Calculated properties

compound, case, theory, remark, "change in apparent activation energy relative to the clean surface, both measured from the gas phase [eV]"
the reaction SiH3N(CH3)2* → N(CH3)2* + SiH3* on Si-terminated tetragonal MoSi2(112) precovered with 3.6 (Cp) per nm², 1.65 nm² cell, RPBE//rev-vdW-DF2, "the layer rearranges into a higher form than its reference, and a lower one may exist; the search may have missed a lower arrangement of the layer; it binds differently on the clean surface; the clean surface's cell may differ in width", 2.70
the reaction TiCl4* → TiCl3* + Cl* on Si-terminated C54-TiSi2(111) precovered with 8.8 CH3 per nm², 1.36 nm² cell, rev-vdW-DF2, this method missed its lab check on clean surfaces' barriers; the surface itself rearranges; may include a further rebuilding of the surface; it binds differently on the clean surface, 1.65
Ir(acac)3(ads) → Ir(CH3C(O)CC(CH3)O)(acac)2(ads) + H(ads) on C2H5-precovered Ir(111) (3.1 C2H5/nm²), "1.61 nm² cell, acac: acetylacetonate", RPBE//rev-vdW-DF2, "the barrier may be too high, as the path starts above the reactants' lowest state", 2.37
the reaction SiH3Cl* → SiH3* + Cl* on Co/Si-terminated CoSi(100) precovered with 13.7 Si per nm², 1.17 nm² cell, rev-vdW-DF2, this method missed its lab check on clean surfaces' barriers; it binds differently on the clean surface, 1.42